Computed values

Compound & Symmetry & Case & Theory & Remark & Result \\
\hline
gas-phase reaction ZnMe(NHtBu) → ZnMe(NH2) + Me2C=CH2 & - & - & PBE0-D3(BJ) & - & modulus of the imaginary harmonic frequency of the transition structure 1063 1/cm; C-H distance of the breaking bond at the TS 1.707 Å; N-C distance of the breaking bond at the TS 1.580 Å; N-H distance of the forming bond at the TS 1.137 Å \\
4H-SiC & P63mc & Au on C's site, 4H polytype, hexagonal (h) C site, charge +1, no free-carrier scattering, 1e20 defects/cm³, averaged over directions & HSE06 (partly with r²SCAN force constants) + T-matrix and Boltzmann transport & the same calculation in r2SCAN missed its lab check on dopants that give free carriers; the defect's scattering is probably a little low; from a small supercell, whose images affect the defect strongly & LTC at 300 K with the defect modelled solely by changes in interatomic force constants 124 W/(m·K) \\